DD-PBE0 on HSE06 geometries gives a B substitutional adjacent to a Mn interstitial in Si-I (charge +1, spin 5/2, about C3v symmetry, nucleus: Si with 4 Si at 2.36 to 2.42 Å and 1 Mn at 2.82 Å, 2.82 Å from the atom with the most spin, mean of 3 alike) a Voronoi spin population of the atom of 0.046 electrons.